Computed values

2×1-reconstructed Ge(100) with both atoms of each dimer terminated by one H apiece, reaction Ge-H* + SnCl4 → Ge-SnCl3* + HCl, lateral cell area: 1.28 nm²; HSE06-D3(BJ)//r²SCAN+rVV10 (remark: not checked against measurements); ΔE_r for forming the adsorbed products from the non-interacting reactants -1.07 eV; ΔE_des (gaseous product) 0.22 eV
amorphous Al2O3 with 7.2 F per nm², reaction MoCl5 → MoCl4* + Cl*, 1.11 nm² cell; optB88-vdW//r²SCAN+rVV10 (remark: not checked against measurements; one patch of a glass that a learned potential made; the slab has a lower form); ΔE_r for forming the adsorbed products from the non-interacting reactants -1.04 eV
bare W(110) surface, W(CO)6 adsorbed on a full inhibitor layer of butanethiol (bound by BuSH → C4H9S* + ½ H2; 6.1 per nm²), less one molecule per cell,, lateral cell area: 1.48 nm²; r²SCAN+rVV10 (remark: not checked against measurements; the reference layer relaxed to a lower form); E_ads of the molecule (negative = bound) -0.56 eV
bare Cu(111) surface, reaction HfCp(OMe)3 → Hf(C5H5)(OMe)2* + OMe* (HfCp(OMe)3 = (cyclopentadienyl)trimethoxohafnium) at a full inhibitor layer of acetic acid (bound by AcOH → C2H3O2* + ½ H2; 6.7 per nm²), surface cell area 1.48 nm², p = 10 Pa; transition-state theory on optB88-vdW//r²SCAN+rVV10 (remark: not checked against measurements; an unconfirmed saddle; the inhibitors move aside, over an unknown barrier; with estimated vibrations); log10 of the net rate per site in s⁻¹ at 150 °C, ignoring competing reactions -22.7; log10 of the net rate per site in s⁻¹ at 250 °C, ignoring competing reactions -19.1; log10 of the net rate per site in s⁻¹ at 350 °C, ignoring competing reactions -17.0
hydroxylated (0001) surface of wurtzite ZnO with 5.6 bridging OH groups per nm², reaction Mo(CO)6 → MoC6O6* (in which the surface's O-H bond parts), lateral cell area: 1.08 nm²; HSE06-D3(BJ)//r²SCAN+rVV10 (remark: not checked against measurements; the polar slab has an unscreened field); ΔE_r for forming the adsorbed products from the non-interacting reactants, with the surface annealed -1.64 eV
bare cubic TaN(100), distorted, inhibitor layer of pyridine (bound by pyridine → C5H4N* + ½ H2), lateral cell area: 1.54 nm²; rev-vdW-DF2//r²SCAN+rVV10 (remark: r2SCAN+rVV10 missed its lab check on layers' densities and losses; its electronic state is in doubt; r2SCAN+rVV10's magnetism here may be an artefact); stepwise reaction energy per added molecule for a coverage increase from 0 to 0.6 molecules/nm² -1.81 eV
aminated monoclinic HfO2(001) with 3.8 × 10¹⁴ cm⁻² bridging NH2 and 3.8 × 10¹⁴ cm⁻² bridging OH, reaction MoO2Cl2 → MoO2Cl* + Cl*, lateral cell area: 1.06 nm²; optB88-vdW//r²SCAN+rVV10 (remark: r2SCAN+rVV10 missed its lab check on barriers; a lower path may exist; the slab has a lower form); activation barrier relative to the adsorbed state 0.72 eV; TS energy relative to separated reactants -0.96 eV
AlN(0001), with NH2 on three in four of the top Al atoms and NH3 on the rest, carrying the product of Mo(cht)(CO)3 → Mo(cht)(CO)2* + CO, reaction Mo(cht)(CO)2* + H2 → Mo(cht)(CO)(H2)* + CO, lateral cell area: 1.00 nm²; rev-vdW-DF2//r²SCAN+rVV10 (remark: not checked against measurements; the polar slab has an unscreened field); ΔE_r for forming the adsorbed products from the non-interacting reactants 1.43 eV; reaction energy from the separated reactants to the separated products 1.61 eV; ΔE_des (gaseous product) 0.18 eV
bare Rh(111) surface, tricarbonyl(trimethylenemethane)ruthenium adsorbed on a full inhibitor layer of aniline (bound by aniline → C6H6N* + ½ H2; 3.0 per nm²), lateral cell area: 0.99 nm²; r²SCAN+rVV10 (remark: r2SCAN+rVV10's magnetism here may be an artefact); minimum interatomic distance between O of the adsorbed molecule and H of the inhibitor layer 2.46 Å; height of the precursor's Ru relative to the undisturbed layer's topmost non-H atom 0.6 Å; Q_Bader(adsorbate) -0.03 e
bare Mo(110) surface, reaction [C4H9S]* + Si(OH)(OtBu)3 → OH* + [C4H9S]Si(OtBu)3 (Si(OH)(OtBu)3 = tris(tert-butoxy)(hydroxy)silane) at a full inhibitor layer of butanethiol (bound by BuSH → C4H9S* + ½ H2; 5.9 per nm²), surface cell area 1.54 nm², p = 10 Pa; transition-state theory on rev-vdW-DF2//r²SCAN+rVV10 (remark: not checked against measurements; a surface atom is drawn up, over an unknown barrier; an inhibitor lifts off the surface, over an unknown barrier; from a constrained structure, not a true saddle; with estimated vibrations); Arrhenius activation energy of the reaction from the adsorbed state at 250 °C 8.88 eV; log10 of the first-order rate constant for reaction of the adsorbed species, in s⁻¹, at 250 °C -73.4; log10 of the fraction of impinging molecules that react at 250 °C -88.7
2×1-reconstructed Si(100) with both atoms of each dimer terminated by one H apiece, bis(acetylacetonato)dioxomolybdenum adsorbed, surface cell area 2.36 nm², p = 10 Pa; transition-state theory on ωB97M-V//r²SCAN+rVV10 (remark: not checked against measurements); log₁₀ of the equilibrium fractional surface coverage of the undissociated molecule at 250 °C, reactions excluded -5.7
bare Ru(0001) surface, tricarbonyl(trimethylenemethane)ruthenium adsorbed on a full inhibitor layer of diethyl sulfide (bound by Et2S → C2H5S* + C2H5*; 2.5 per nm²), lateral cell area: 1.57 nm²; transition-state theory on rev-vdW-DF2//r²SCAN+rVV10 (remark: not checked against measurements; with estimated vibrations); Arrhenius E_des for intact molecular desorption at 250 °C 0.47 eV; log10 k_des (k_des in s⁻¹) for desorption of the intact molecule at 150 °C 11.9; log10 k_des (k_des in s⁻¹) for desorption of the intact molecule at 250 °C 13.0
TiN (100), bare, reaction Mo(CO)6 → Mo(CO)5* + CO* at a full inhibitor layer of iodoethane (bound by EtI → C2H5* + I*; 1.7 per nm²), less one molecule per cell,, lateral cell area: 1.78 nm²; optB88-vdW//r²SCAN+rVV10 (remark: not checked against measurements; from a constrained structure, not a true saddle; its electronic state is in doubt); TS energy relative to separated reactants -0.75 eV; activation barrier relative to the adsorbed state 0.51 eV; ΔE_TS, inhibited minus uninhibited surface, each at its best site 0.07 eV
Ge(100)-(2×1), with one H on each dimer atom versus amorphous SiO2 with 4.1 OH per nm², initial uptake of MoOCl4 with no inhibitor, precursor at 10 Pa; transition-state theory on HSE06-D3(BJ)//r²SCAN+rVV10 (no better than guessing on published processes) (remark: r2SCAN+rVV10 missed its lab check on sticking probabilities; first steps on ideal surfaces, not a film's selectivity; one patch of a glass that a learned potential made; the slab has a lower form; this approach missed its lab check on selectivity; uptake on H-terminated Ge may be too low); log10 relative uptake rate (H-terminated Ge vs. SiO2, 400 °C) -0.4; log10 relative uptake rate (H-terminated Ge vs. SiO2, 550 °C) -0.1
bare Pt(111) surface, reaction [C4H9O3P]H* + Hf(NMe2)4 → [C4H9O3P]Hf(NMe2)3* + HNMe2 (Hf(NMe2)4 = tetrakis(dimethylamido)hafnium) at a full inhibitor layer of butylphosphonic acid (bound by BuPO3H2 → PC4H10O3* + ½ H2; 4.8 per nm²), less one molecule per cell,, surface cell area 1.67 nm², p = 10 Pa; transition-state theory on optB88-vdW//r²SCAN+rVV10 (remark: not checked against measurements; an upper limit; the reference layer relaxed to a lower form; with estimated vibrations); Arrhenius activation energy for desorption of the gaseous product at 250 °C 1.24 eV; log10 of the rate coefficient for desorption of the gaseous product in s⁻¹ at 250 °C 5.6; log10 of the fraction of impinging molecules that react at 250 °C 0.0
methylated a-SiO2 (SiOCH model) with 2.8 Si-CH3 and 1.4 OH per nm², reaction O-H* + Ni(dmap)2 → O-Ni(dmap)* + Hdmap (Ni(dmap)2 = bis(1-dimethylamino-2-propoxo)nickel) at a full inhibitor layer of (dimethylamino)trimethylsilane (bound by SiMe3(NMe2) + H* → SiC3H9* + C2H7N; 0.7 per nm²), lateral cell area: 1.45 nm²; optB88-vdW//r²SCAN+rVV10 (remark: not checked against measurements; an unconfirmed saddle; one patch of a glass that a learned potential made; the slab may have a lower form); TS energy relative to separated reactants 0.00 eV; activation barrier relative to the adsorbed state 1.20 eV; ΔE_TS, inhibited minus uninhibited surface, each at its best site 0.76 eV